Simulation summary

Crystal & Space group & Case & Method & Remark & Result & experimental value \\
\hline
NiSn(BO$_3$)$_2$ & R$\bar{3}$, #148 & neutral nickel-site vacancy & r²SCAN+U & - & change in total cell magnetization due to one vacancy -4 μB & - \\
LiTi$_2$O$_4$ & P2/m, #10 & - & r²SCAN+U & the magnetic order is undecided & total magnetic moment per atom 0.00 μB per atom & - \\
Heusler ScPd$_2$In & - & (331) surface & DFT (r2SCAN) & - & surface energy 1.39 J m⁻² & - \\
In3PTe2Se & Pmn21 & - & r²SCAN+rVV10 & - & formation energy per atom -0.44 eV/atom & - \\
Ti4CuO2 & Cmcm & - & DFT (r2SCAN) & - & density ρ 5.69 g cm⁻³; signed distance to the hull of all other phases (positive above) 50 meV per atom; crystal binding energy relative to isolated atoms 5.71 eV/atom; DOS(E$_F$) 0.55 per eV per atom & - \\
γ-LiAlSiO$_4$ & - & - & DFT (r2SCAN) & - & density ρ 2.60 g cm⁻³; signed distance to the hull of all other phases (positive above) 29 meV per atom; crystal binding energy relative to isolated atoms 6.04 eV/atom & LiAlSiO4 (eucryptite, R-3): density = 2.661 g/cm³ (calculated from X-ray cell) \\
Cs2SiP2 & Ibam & - & hybrid DFT (HSE06) & - & theoretical band gap 2.01 eV & - \\
CuAl$_3$P$_2$Se$_2$ & P$\bar{4}$m2, #115 & - & r²SCAN+rVV10 & - & formation energy per atom -0.73 eV/atom & - \\
FeNi$_2$ & Immm, #71 & (015) surface & DFT (r2SCAN) & - & surface energy 2.44 J m⁻² & - \\
Pb$_8$Ti$_{15}$SiO$_{48}$ & Cm, #8 & - & B3LYP & - & theoretical band-gap energy (incl. SOC) 2.46 eV; density ρ 6.03 g cm⁻³; signed distance to the hull of all other phases (positive above) 69 meV per atom & - \\
Sc5Si3 & P63/mcm & - & DFT (r2SCAN) & - & density ρ 3.27 g cm⁻³; signed distance to the hull of all other phases (positive above) -90 meV per atom; crystal binding energy relative to isolated atoms 5.08 eV/atom; DOS(E$_F$) 0.60 per eV per atom & density = 3.299 g/cm³ (X-ray) \\
Hg$_4$CdTeS$_4$ & I$\bar{4}$m2, #119 & face: (1 1 10) & r²SCAN+rVV10 & - & percentage of total facet area from the {1 1 10} form in the equilibrium morphology 25 % & - \\
ZnBeSi$_2$N$_4$ & I$\bar{4}$, #82 & - & r²SCAN, averaged at 300 K, over all directions & - & average hole effective mass 2.23 mₑ & - \\
Sn5Se7 & C2/m & (100) surface & DFT (PBEsol) & perhaps lowered by a distortion & surface energy 0.23 J m⁻² & - \\
BaPd3Cu2 & P6/mmm & (10-10) surface & DFT (PBEsol) & - & work function φ 2.72 eV & - \\
Cs3Hg6Bi & R3m & - & r²SCAN+rVV10 & - & density ρ 8.09 g cm⁻³; signed distance to the hull of all other phases (positive above) 25 meV per atom; crystal binding energy relative to isolated atoms 1.23 eV/atom & - \\
InVO2 & C2/m & - & r²SCAN+U & - & theoretical band gap 0.00 eV & - \\
TiTaN & Cmmm, #65 & (100) surface & DFT (r2SCAN) & - & work function φ 3.53 eV & - \\
Na$_3$ErV$_2$O$_8$ & P2$_1$/c, #14 & - & hybrid DFT (HSE06) & 4f levels left out & theoretical band gap 5.26 eV & - \\
cubic perovskite rubidium tantalate & - & - & hybrid DFT (HSE06) & - & theoretical E$_g$ (direct) 3.93 eV; theoretical band-gap energy (incl. SOC) 3.32 eV & - \\
BaTi$_4$O$_6$ & P4/mmm, #123 & - & DFT (r2SCAN) & - & formation energy per atom -3.02 eV/atom & - \\
Zr2Co21B6 & Fm-3m & - & DFT (r2SCAN) & - & density ρ 8.42 g cm⁻³; crystal binding energy relative to isolated atoms 5.27 eV/atom; DOS(E$_F$) 0.91 per eV per atom & - \\
Mg$_{15}$Zn & P$\bar{6}$m2, #187 & - & DFT (r2SCAN) & - & volume 21.9 Å3/atom & - \\
monocalcium aluminate & Fd$\bar{3}$m, #227 & - & r²SCAN+rVV10 & - & theoretical E$_g$ (direct) 5.27 eV & - \\
Ta$_4$AlC$_3$ MAX phase & - & compare: mixture & RPBE against the same mixture relaxed again & - & RPBE formation energy with respect to the mixture of competing phases 1 meV per atom & - \\
Pd$_4$Te$_3$Br$_4$ & P$\bar{1}$, #2 & - & HSE06+D3 & - & total magnetic moment per atom 0.00 μB per atom & - \\
MgBeSe2 & Pna21 & - & hybrid DFT (HSE06) & - & theoretical E$_g$ (direct) 4.12 eV & - \\
Lu$_{12}$Y$_{11}$MoO$_{26}$(O$_2$)$_{11}$ & Cm, #8 & (10$\bar{1}$) surface & DFT (r2SCAN) & may be polar & surface energy 1.06 J m⁻² & - \\
Ca$_4$In$_2$O & I4$_1$/amd, #141 & - & r²SCAN+rVV10 & - & elongation ratio of the Wulff shape 1.02; flatness of the crystal's equilibrium form 1; relative area of the most exposed facet family in the Wulff construction 30 %; surface energy weighted by Wulff facet area fractions 0.87 J m⁻²; energy of formation for a particle 5 nanometres in size -1.134 eV/atom; equilibrium morphology sphericity 0.96 & - \\
TaZnAl & Amm2, #38 & - & DFT (r2SCAN) & - & shear modulus G 118 GPa; Young's modulus of elasticity 287 GPa & - \\
Sc3AsTe2 & C2/m & - & DFT (r2SCAN) & - & bulk modulus B$_0$ 72 GPa & - \\
Sr$_2$GeS$_4$ & Ama2, #40 & - & DFT (r2SCAN) & - & formation energy per atom -1.64 eV/atom & - \\